Calculated properties

At the PBEsol+DMFT level, trigonal KNiAu₃C₆N₆ (space group P312, no. 149) shows a largest screened d-shell local moment in the paramagnetic phase of 1.767 Bohr magnetons and a maximum instantaneous local moment of a d shell of 1.848 Bohr magnetons. At the PBEsol+DMFT level, tetragonal CrNi (space group P4/mmm, no. 123) (lattice fixed to that of CrPt) shows a largest screened d-shell local moment in the paramagnetic phase of 3.923 Bohr magnetons and a maximum instantaneous local moment of a d shell of 4.088 Bohr magnetons.